Simulation summary

We ran r²SCAN on AgZnCdTlS$_{4}$ (Aem2) and found that its hole effective mass (harmonic mean over directions) is 0.264 m0 and its energy relative to the ordered I$\bar{4}$ structure is 4.702 meV/atom.